{"compound": "SrB2O4", "space_group": "Cccm, orthorhombic", "system": "in the unit cell of CaB2O4", "method": "GGA-PBEsol", "hole eff. mass (directional harmonic avg.) [m_e]": 1.367, "median of the optical transition energies [eV]": 13.62}
{"compound": "Ag", "space_group": "Fm-3m", "method": "GGA-PBEsol", "bulk elastic modulus [GPa]": 119, "expt.": "bulk modulus = 105 GPa"}
{"compound": "SrAu3Al2", "space_group": "P6/mmm, hexagonal", "method": "HSE", "E_f [eV/atom]": -0.6}
{"compound": "Nb5Au3", "space_group": "P4/mmm, tetragonal", "method": "HSE", "DOS near E_F (about ±0.2 eV) [states/eV per atom]": 0.459, "stiffness matrix element C11 [GPa]": 294.4, "stiffness matrix element C12 [GPa]": 123.0, "stiffness matrix element C13 [GPa]": 142.7, "stiffness matrix element C33 [GPa]": 304.8, "stiffness matrix element C44 [GPa]": 81.03}
{"compound": "Mo2SnGe", "space_group": "R3m", "method": "PET-OMat-S (machine-learned potential)", "E_f [eV/atom]": 0.3}
{"compound": "In2BP2As", "space_group": "Cm", "method": "LAK", "computed electronic band gap [eV]": 0.5}
{"compound": "In7NAs3Bi3", "space_group": "R3m, rhombohedral", "system": "in the unit cell of In7NAs3Sb3", "method": "HSE", "computed electronic band gap [eV]": 0.0}
{"compound": "BaZnCd6", "space_group": "P4/mmm, tetragonal", "method": "PET-MAD-S 1.6 (machine-learned potential)", "mean atomic volume [Å^3/atom]": 26}